DFT results

[PBEsol] Sr2Sb2Te (I4/mmm), (101) surface, 8.3 Å film: conduction band minimum below the vacuum level = 2.53 eV
[MS1] rubidium sodium lead arsenide (RbNaPb2As2) (P3m1), (11-20)-oriented surface, 6.4 Å thick film: conduction band minimum below the vacuum level = 2.99 eV
[r²SCAN+D3(BJ)] Zr2HfS3Se3 (Cm), nanosheet, number of layers: 2 (remark: doubtful): conduction band minimum below the vacuum level = 5.09 eV
[r²SCAN] barium manganese arsenide (BaMn3As3) (P6_3/m), (0001)-oriented surface, 6.1 Å thick film (remark: doubtful): conduction band minimum below the vacuum level = 4.10 eV